Computed values

| Crystal | Symmetry | Functional | Formation energy [eV per atom] |
|---|---|---|---|
| Sr4Cu | Pm-3m | r2SCAN | 0.02 |